Computed values

Ba3HfF10 in Cmcm, #63, Hf antisite on the Ba site, on the 4c site with fractional coordinates (0, 0.11, 0.25) by r2SCAN with HSE06 band edges -> double acceptor level (-1/-2) below E_c 0.71 eV